Calculated properties

| compound | symmetry | theory | result |
|---|---|---|---|
| Y2Mo4O15 | P21/c, No. 14 | r²SCAN shifted to the HSE06 gap | photon energy hν at the 1 per micron onset of direct absorption 4.90 eV; computed offset of the absorption onset above the band gap 0.09 eV; photon energy hν at the 10 per micron onset of direct absorption 5.01 eV; direct absorption coefficient at 589 nm 0.00 per μm; η_max of an ideal 0.5 μm thick solar cell (direct transitions only) 0.0 % |
| C11H12O2S2 | P21, No. 4 | r²SCAN+rVV10 shifted to the HSE06 gap | refractive index at 35° from [001] at a wavelength of 589 nm 1.66; refractive index along the b axis at 589 nm 1.89; index of refraction at 46° to the a-axis for a wavelength of 589 nm 2.14 |
| CsCu3O2 | P-3m1, No. 164 | r²SCAN+SOC | electronic band gap at the r2SCAN+SOC level 1.72 eV |
| LaRhSb2 | P4/nmm | r²SCAN+rVV10 | Bader partial charge averaged over La sites 1.51 e; Bader partial charge averaged over Rh sites -0.66 e; Bader partial charge averaged over Sb sites -0.43 e |
| CsCuInP6O18 | P-1, No. 2 | r²SCAN+U | magnetization M 0.04 μB per atom |
| Au5In4Ge | P1, No. 1 | DFT (r2SCAN) | Fermi-level DOS including spin-orbit effects 0.33 per eV per atom |
| Ca2Au6Si3 | P-62m | DFT (r2SCAN) | L* value 81; a* value 0.00; b* coordinate in CIELAB colour space 8; chroma (C*ab) 8 |
| VNi2Pt | I4/mmm | DFT (r2SCAN) | density of states at the Fermi level 0.66 per eV per atom |